Calculated properties

trigonal Mg2VBr6 (P-31m), Ni dopant on a Mg site, 1 out of 6; DFT-PBEsol; lattice constant a: 6.501 Å; c-axis length: 5.897 Å; average distance from the impurity site to the 6 nearest atoms: 2.564 Å; change in cell volume per atom: -1.969 %